Calculated properties

Ag replacing Sn (Ag_Sn) in rutile SnO2 was studied in DD-RSH-CAM, where its shortest Ag–O bond length, q = +1 equals 2.00 Å, its distance of the Ag atom from the lattice site, charge +1 equals 0.00 Å, its shortest Ag–O bond length, q = 0 equals 2.01 Å, its distance of the Ag atom from the lattice site, charge 0 equals 0.00 Å, its shortest Ag–O bond length, q = -1 equals 2.12 Å and its distance of the Ag atom from the lattice site, charge -1 equals 0.00 Å.
Within PBEsol + Landauer transport, the Σ15 (5-12)[11-2] symmetric tilt grain boundary in bcc Mo (remark: the same calculation in r2SCAN missed its lab check) is found to have a specific resistance of 0.874 fΩ m², a mean probability of electron backscattering at the interface of 52.4 % and a Landauer conductance divided by cross-sectional area of 0.5997 ×10¹⁵ S/m².
The reaction [C5H7O2]* + Ru(chd)(CO)3 → [C5H7O2]Ru(chd)(CO)2* + CO (Ru(chd)(CO)3 = tricarbonyl(1,3-cyclohexadiene)ruthenium) at a full inhibitor layer of acetylacetone (enol) (bound by Hacac + NH2* → C5H7O2* + NH3; 3.4 per nm²) on a-Si3N4 with 4.3 NH2/nm² and 4.3 NH/nm² (1.16 nm² supercell, gas pressure 10 Pa) was studied in transition-state theory on ωB97M-V//r²SCAN+rVV10 (remark: not checked against measurements; its edge-sharing tetrahedra may be unusually reactive; one patch of a glass that a learned potential made; the slab has a lower form; with estimated vibrations), where its Arrhenius activation energy of the gaseous product's desorption step, 250 °C equals 0.14 eV and its log10(k_des/s⁻¹) of the gaseous product at 250 °C equals 12.6.
Within r²SCAN+rVV10, polar orthorhombic (Pca21) HfO2 with Ca on 3.12% of the cation sites and compensating vacancies on 1.56% of the O sites ((001) film at -3% biaxial strain, one quasi-random Hf31CaO63 cell, single domain, axis 1 the long one and 3 along the polarization as counted from fluorite) is found to have a clamped-ion C33 of 471 GPa.
Within CCSD(T)//ωB97X-D3(BJ), electron-impact cracking of Pb(OH)2 gas to Pb(OH)⁺ + OH + 2e⁻ (remark: not checked against measurements) is found to have a thermochemical threshold at 0 K of 10.42 eV.
an O vacancy in an W(110)-electrode stack of amorphous HfO2 holding 6.2 more O per nm² (in a-HfO2, 8.0 Å from the outermost atomic plane of the electrode at interface 2, coordinated by 3 Hf, 8.8×10¹³ cm⁻²) was studied in LAK (remark: one site in one model), where its defect charge q for the Fermi level at that of the electrode equals 0.00 e and its number of electrons donated to the metal gate by the defect, Bader partitioning equals -0.03.
the decomposition of surface-bound CH3C(CH)OH to surface-bound CH3C(C)OH and hydrogen adatom on Cu(111) was studied in optB88-vdW//rev-vdW-DF2 (remark: the same calculation in rev-vdW-DF2 missed its lab check), where its energy barrier for the surface reaction from the adsorbed initial state equals 1.00 eV.
Within LAK + a wind-force scattering model, the hop of a single Sb impurity into an adjacent Al vacancy in Al (Fm-3m) (d = 2.83 Å, Δ(x, y, z) = (0, 0.5, 0.5) in fractional coordinates) (remark: the same calculation in r2SCAN missed its lab check) is found to have an electron-wind coefficient K = Z*_wind ρ for current along the jump (negative for a push along the electron flow) of -301 μΩ·cm.
an O vacancy in a stack of orthorhombic Hf0.5Zr0.5O2 between W(001) electrodes (in o-Hf0.5Zr0.5O2, 4.1 Å from the electrode surface plane at interface 1, 1 Hf + 2 Zr site coordination, areal density 7.5×10¹³ cm⁻²) was studied in LAK (remark: one site in one model; only its sign was checked against measurements), where its change in electron barrier height, ΔΦB,n (positive = higher EWF) equals 0.00 eV.
Within HSE06 on r²SCAN geometries, an extra Mg atom in organosilicate glass (SiCOH) with CH2 as a quarter of its bridges (mean over cells' lowest sites) (remark: not checked against measurements; the glass is a bond-switching model) is found to have a (+2/0) thermodynamic transition level above the valence band edge of 3.17 eV.
Within r²SCAN+rVV10, B on Se's site in wurtzite CdSe (P63mc) (remark: this charge state isn't settled) is found to have a Bader charge of the B atom in charge state -1 of -0.55 e.
Within rev-vdW-DF2, the reaction HI* + F* → HF* + I* on Ru(0001) precovered with 11.8 O per nm² (slab area 1.02 × 10⁻¹⁴ cm² per cell) (remark: not checked against measurements) is found to have an energy of reaction with all species adsorbed separately of -1.23 eV.
Within GGA-PBEsol, the asymmetric 56° grain boundary (-1 1 -10)/(1 0 1) in C11b MoSi2 (remark: not checked against measurements) is found to have an excess energy of the grain boundary per unit area of 2.46 J m⁻².
Within r²SCAN + T-matrix, Y on Ga's site in wurtzite GaN (P63mc) (neutral) (remark: not checked against measurements) is found to have a ν_res for phonon scattering of 3.1 THz.
One impact of a neutral 15 eV Ar atom on Br/Si(100)-(2×1) (two Br per dimer, one on each atom) (incident along the normal, aimed at a point 0.1 Å from the middle of the widest gap between the top atoms, on a line that passes 1.90 Å from Si 1.2 Å below the top and 0.15 Å from Si 2.5 Å below the top, slab at 0 K, depths below the host's highest atom, negative above it) was studied in r²SCAN molecular dynamics (remark: the total energy wasn't well conserved; one trajectory, not a mean), where its kinetic energy of the impinging particle at a simulation time of 661.5 fs equals 0.30 eV.
Within r²SCAN, a free-standing (0001) slab, 0.72 nm thick, of TaN (P-6m2) (5 atomic layers, symmetric Ta termination) (remark: this method missed its lab check on elements' work functions; magnetic here, unlike the bulk, perhaps spuriously) is found to have a Φ of 5.18 eV.